Simulation summary

We ran SevenNet-l3i5 (machine-learned potential) on Mg8NiRh3 [C2/m] and found that its shear modulus (VRH average) is 26.82 GPa, its E_VRH is 71.18 GPa, its frequency of the highest optical mode at Γ in the computed cell is 305.9 cm-1, its enthalpy of mixing ΔH_mix from the I4/mmm end members Mg₂Rh and Mg₂Ni is 0.438 meV per atom, its polycrystalline Poisson's ratio ν (Hill average) is 0.327 and its polycrystalline longitudinal sound velocity is 4.779 km/s.

When SrLiIn4Pd2 [Immm] is calculated with PET-OMat-S (machine-learned potential), the shear modulus (VRH average) is 15.96 GPa, the E_VRH is 43.51 GPa, the polycrystalline Poisson's ratio ν (Hill average) is 0.363, the polycrystalline longitudinal sound velocity is 3.274 km/s, the transverse sound velocity vt of the polycrystalline aggregate is 1.517 km/s and the ΘD (elastic) is 179.0 K.